Computed values

Ni(EtCp)2 adsorbed on α-cristobalite SiO2(101) with 4.9 single silanols per nm², 0.61 intact molecules per nm² by r²SCAN+rVV10 (remark: this method missed its lab check) -> adsorption energy (negative if bound) -0.92 eV
atomic Cl adsorbed on TiN(111), with a full layer of F in the places of the next N, coverage of 1.08 × 10¹⁴ cm⁻² by vdW-DF2 (remark: not checked against measurements; an idealized termination; a bond of the surface opens) -> adsorption energy (negative if bound) -2.16 eV, adsorption energy (against half a free Cl2 molecule) -1.02 eV
AlMe2Cl adsorbed on bare θ-TaN(0001), ending in Ta, 1.12 intact molecules per nm² by rev-vdW-DF2 (remark: the same calculation in r2SCAN+rVV10 missed its lab check; counts from the monomer, though the vapour can be largely dimers; the surface is metastable, as it has a lower form; at best metastable, as a reacted form is lower in r2SCAN+rVV10) -> adsorption energy (negative if bound) -2.25 eV
COS adsorbed on a bare CoSi2(111) slab with a Si-Co-Si surface trilayer, 0.91 intact molecules per nm² by r²SCAN+rVV10 (remark: not checked against measurements; at best metastable, as a reacted form is lower in r2SCAN+rVV10) -> adsorption energy (negative if bound) -1.34 eV
acetylacetone (enol) adsorbed on bare wurtzite ZnO(10-10), 0.75 intact molecules per nm² by ωB97M-V//r²SCAN+rVV10 (remark: at best metastable, as a reacted form is lower in r2SCAN+rVV10) -> adsorption energy (negative if bound) -1.82 eV
SiHCl3/Cu(111) adsorption system by r²SCAN+rVV10//rev-vdW-DF2 (remark: the same calculation in rev-vdW-DF2 missed its lab check) -> adsorption energy (negative if bound) -0.50 eV, formation energy (against HCl(g), SiH4(g) and H2(g)) -3.04 eV
NH3 on NH-precovered Mo(110) (7.1 NH/nm²), supercell area of 1.12 nm² by RPBE//rev-vdW-DF2 (remark: the same calculation in rev-vdW-DF2 missed its lab check on clean surfaces; the layer rearranges into a lower form than its reference; the search may have missed a lower arrangement of the layer) -> adsorption energy (negative if bound) -0.20 eV, change in adsorption energy from the clean surface (positive if weaker) 0.47 eV
Mo((CH3)3CN)2(N(CH3)2)2 adsorbed on Si-terminated tetragonal MoSi2(112) precovered with 15.7 Si per nm², supercell area of 1.65 nm² by optB88-vdW//rev-vdW-DF2 (remark: the same calculation in rev-vdW-DF2 missed its lab check on clean surfaces; the surface itself rearranges; the layer rearranges into a lower form than its reference; the search may have missed a lower arrangement of the layer; the layer is metastable) -> adsorption energy (negative if bound) -3.38 eV
CH3C(CH2)OH/Rh(211) adsorption system by RPBE//rev-vdW-DF2 (remark: the same calculation in rev-vdW-DF2 missed its lab check) -> adsorption energy (negative if bound) -0.70 eV, formation energy (against CH4(g), H2O(g) and H2(g)) 3.02 eV
Si2Cl6 adsorbed on 4H-SiC(0001), with one OH on each top Si atom, coverage 1.02 per nm², intact by r²SCAN+rVV10 (remark: not checked against measurements; an idealized termination) -> adsorption energy (negative if bound) -0.50 eV
CH3N(CH3)CH2C(CH3)O adsorbed on Si-terminated NiSi2(111) by r²SCAN+rVV10//rev-vdW-DF2 (remark: the same calculation in rev-vdW-DF2 missed its lab check) -> adsorption energy (negative if bound) -2.09 eV, formation energy (against CH4(g), H2O(g), NH3(g) and H2(g)) 4.01 eV
TiCl4/Ge(111)-(2×2) adatom/rest-atom reconstruction (bare), 0.60 intact molecules per nm² by r²SCAN+rVV10 (remark: this method missed its lab check; at best metastable, as a reacted form is lower in r2SCAN+rVV10) -> adsorption energy (negative if bound) -0.82 eV
HfCl4 precursor or reactant on an unpassivated α-Al2O3(1-102) surface, 0.82 intact molecules per nm² by rev-vdW-DF2//r²SCAN+rVV10 (remark: not checked against measurements) -> adsorption energy (negative if bound) -3.17 eV
Hf(MeCp)2Me(OMe) adsorbed on β-Si3N4(0001) with 6.0 F and 6.0 NH per nm², 0.67 intact molecules per nm² by rev-vdW-DF2//r²SCAN+rVV10 (remark: not checked against measurements) -> adsorption energy (negative if bound) -0.60 eV
Al(CH3CH(CH2)CH3)Cl2 adsorbed on Al/Ni-terminated NiAl(110) by r²SCAN+rVV10//rev-vdW-DF2 (remark: the same calculation in rev-vdW-DF2 missed its lab check) -> adsorption energy (negative if bound) -1.92 eV, formation energy (against Al(s), CH4(g), HCl(g) and H2(g)) -1.28 eV
atomic Br adsorbate on the Al3Ta(110) surface with Al termination by optB88-vdW//rev-vdW-DF2 (remark: the same calculation in rev-vdW-DF2 missed its lab check) -> adsorption energy (negative if bound) -3.43 eV, formation energy (against HBr(g) and H2(g)) -1.80 eV
EtSH adsorbed on bare NiSi(010), in the setting Pnma, whose b is the shortest axis, 0.89 intact molecules per nm² by rev-vdW-DF2 (remark: not checked against measurements; the thin slab distorts; the surface is metastable, as it has a lower form; at best metastable, as a reacted form is lower in r2SCAN+rVV10) -> adsorption energy (negative if bound) -1.00 eV
AlMe3 adsorbed on chlorinated monoclinic HfO2(-111), with 2.3 terminal Cl and 6.9 bridging Cl per nm², coverage 0.76 per nm², intact by r²SCAN+rVV10 (remark: not checked against measurements; counts from the monomer, though the vapour can be largely dimers) -> adsorption energy (negative if bound) -0.60 eV
SiI3OCH(CH3)2 adsorbed on Si-terminated C49-TiSi2(021) (axes a < c < b) by RPBE//rev-vdW-DF2 (remark: the same calculation in rev-vdW-DF2 missed its lab check) -> adsorption energy (negative if bound) 0.45 eV, formation energy (against CH4(g), H2O(g), SiH4(g), HI(g) and H2(g)) 0.62 eV
Si0.5Ge0.5(100)-(2×1) with H-capped dimers (one H per dimer atom) and adsorbed H2, 0.82 intact molecules per nm² by RPBE-D3//r²SCAN+rVV10 (remark: not checked against measurements; has an imaginary mode, so may not be a minimum; one random arrangement of the alloy) -> adsorption energy (negative if bound) -0.07 eV
tBuCOOH adsorbed on amorphous Si2N2O with 1.7 NH2, 3.4 OH and 3.4 NH per nm², 0.85 intact molecules per nm² by r²SCAN+rVV10 (remark: not checked against measurements; one small patch, and a learned potential made the glass; the surface is metastable, as it has a lower form) -> adsorption energy (negative if bound) -1.15 eV
Al(dmap)(CH3)2 adsorbed on Ni(111), dmap: 1-dimethylamino-2-propoxide by rev-vdW-DF2 (remark: this method missed its lab check) -> adsorption energy (negative if bound) -1.21 eV, formation energy (against Al(s), CH4(g), H2O(g), NH3(g) and H2(g)) 3.01 eV
Al(CH3CH(CH3)O)I2 on the Al-terminated Al3Ti(110) surface by rev-vdW-DF2 (remark: this method missed its lab check) -> adsorption energy (negative if bound) -2.93 eV, formation energy (against Al(s), CH4(g), H2O(g), HI(g) and H2(g)) -3.42 eV
EtOH adsorbed on AlN(0001), with NH2 on three in four of the top Al atoms and NH3 on the rest, 1.00 intact molecules per nm² by HSE06-D3//r²SCAN+rVV10 (remark: not checked against measurements; the slab has an unscreened polarization field) -> adsorption energy (negative if bound) -0.46 eV
SiHMe3 adsorbed on a free monolayer of h-BN, coverage 0.74 per nm², intact by HSE06-D3//r²SCAN+rVV10 (remark: not checked against measurements) -> adsorption energy (negative if bound) -0.37 eV
atomic O adsorbed on InP(100)-(2×2), ending in P dimers with one H each, coverage of 0.72 × 10¹⁴ cm⁻² by ωB97M-V//r²SCAN+rVV10 (remark: not checked against measurements; a bond of the surface opens) -> adsorption energy (negative if bound) -5.33 eV, adsorption energy (against half a free O2 molecule) -2.66 eV
HF adsorbed at the bare (110) facet of In0.5Ga0.5As, 0.69 intact molecules per nm² by r²SCAN+rVV10 (remark: this method missed its lab check; the alloy is an ordered stand-in) -> adsorption energy (negative if bound) -0.63 eV
TMIn on the bare GaN(10-10) surface, 1.01 intact molecules per nm² by rev-vdW-DF2//r²SCAN+rVV10 (remark: not checked against measurements; at best metastable, as a reacted form is lower in r2SCAN+rVV10) -> adsorption energy (negative if bound) -1.48 eV
atomic H adsorbed on bare W(110), coverage 0.88 per nm² by RPBE (remark: the same calculation in r2SCAN+rVV10 missed its lab check) -> adsorption energy (negative if bound) -2.93 eV, adsorption energy (against half a free H2 molecule) -0.64 eV
Ru(EtCp)(dmpd) adsorbed on Ru(10-11), dmpd: 2,4-dimethylpentadienyl by r²SCAN+rVV10//rev-vdW-DF2 (remark: the same calculation in rev-vdW-DF2 missed its lab check) -> adsorption energy (negative if bound) -2.29 eV, formation energy (against Ru(s), CH4(g) and H2(g)) 13.50 eV
AlMe3 adsorbed on bare monoclinic WO3(001), 0.92 intact molecules per nm² by r²SCAN+rVV10 (remark: not checked against measurements; the gap nearly closes, so it's sensitive to the cell and method; counts from the monomer, though the vapour can be largely dimers; at best metastable, as a reacted form is lower in r2SCAN+rVV10) -> adsorption energy (negative if bound) -1.28 eV
CH3NCH2 on Si/Ti-terminated Ti5Si3(0001) by rev-vdW-DF2 (remark: this method missed its lab check; the program warned about an electronic state) -> adsorption energy (negative if bound) -2.88 eV, formation energy (against CH4(g), NH3(g) and H2(g)) 0.23 eV